DFT results

Ga3ZrO6 (gallium zirconium oxide) (space group P2_1/c) by r²SCAN → E_form -2.42 eV/atom
Sc3O4 (scandium oxide) (space group P-3m1) by r²SCAN → E_form -3.54 eV/atom
BiAlO3 (bismuth aluminum oxide) (space group Cc) by G0W0 with spin-orbit coupling → theoretical energy band gap 4.44 eV
Ta2Mo2C3 (tantalum molybdenum carbide) (space group R-3m) by r²SCAN → net spin moment 0.00 Bohr magnetons per atom
La5Al12 intermetallic (space group Pmmm) by r²SCAN → average volume per atom 24.2 Å³/atom
In2AlAsSe3 (space group Cm) by r²SCAN+rVV10 → compression modulus 38 GPa
Bi2PtO6 (bismuth platinum oxide) (space group P4_2/mnm) by r²SCAN+rVV10 → calculated density 9.57 g/cm³, energy relative to competing phases 120 meV/atom, cohesive energy (E_coh) 4.09 eV/atom, total density of states (TDOS) at EF 0.22 per eV per atom
Y8CrCo15 intermetallic (space group R-3m) by r²SCAN → net spin moment 0.78 Bohr magnetons per atom
Ca5MgMn2As2F10 (space group R-3m) by r²SCAN+U → site magnetic moment (max.) 3.94 μ_B, saturation magnetisation μ_0M_s 0.00 T, energy of the lowest non-ferromagnetic order relative to the ferromagnetic state -156 meV per magnetic atom
Ba2Mn2Ni4BeSiAs4 (space group I4/mmm) by r²SCAN → compression modulus 77 GPa
Li3Mn4N4 (lithium manganese nitride) (space group I-42m) by r²SCAN → E_form -0.47 eV/atom
V5Se6 (vanadium selenide) (space group P-31m) by r²SCAN+rVV10 → site magnetic moment (max.) 2.23 μ_B, saturation magnetisation μ_0M_s 0.00 T, energy of the lowest non-ferromagnetic order relative to the ferromagnetic state -93 meV per magnetic atom
Sr3Nb2CS4 (space group P2/m) by r²SCAN → average volume per atom 22.8 Å³/atom
Ga7Ta3O6 (space group C2/m) by the learned potential PET-MAD, at its own relaxed structure and not DFT's → MLIP-relaxed volume 16.50 Å³/atom, MLIP formation energy (MLIP-relaxed structures) -1.495 eV/atom, MLIP energy above competing phases (MLIP-relaxed structures) 164 meV/atom
Ru3O8 (ruthenium oxide) (space group P2_1/c) by r²SCAN → calculated density 5.61 g/cm³, energy relative to competing phases 49 meV/atom, cohesive energy (E_coh) 4.72 eV/atom
TaVGe4 (tantalum vanadium germanide) (space group P4/mmm) by the learned potential PET-OMATPES, at its own relaxed structure and not DFT's → MLIP-relaxed volume 15.39 Å³/atom, MLIP formation energy (MLIP-relaxed structures) -0.082 eV/atom, MLIP energy above competing phases (MLIP-relaxed structures) 161 meV/atom
ZnInGeN3 (space group Pna21) by r²SCAN → E_form -0.22 eV/atom
Zr6AlGe (space group Fm-3m) by r²SCAN → average volume per atom 20.6 Å³/atom
Ag3ZrNbS5 (space group Cm) by r²SCAN+rVV10 → E_form -0.88 eV/atom
ditungsten boride (W2B) (space group Fddd) by r²SCAN → E_form -0.26 eV/atom; vs expt.: W2B (tetragonal C16 CuAl2-type, I4/mcm): formation enthalpy = -65.3 kJ/mol, or -0.226 eV/atom (298 K)
InMo(BO3)2 (space group C2/c) by r²SCAN → calculated density 5.31 g/cm³, cohesive energy (E_coh) 5.97 eV/atom
ScIn3O6 (scandium indium oxide) (space group C2) by r²SCAN → theoretical energy band gap 2.29 eV
MnGeSi2N5 (space group P21/c) by r²SCAN → calculated density 4.15 g/cm³, energy relative to competing phases 33 meV/atom, cohesive energy (E_coh) 5.30 eV/atom
gallium ferrite (FeGaO3) (space group P6_3/mmc), (10-10) surface plane by r²SCAN+U → surface energy 1.10 J/m²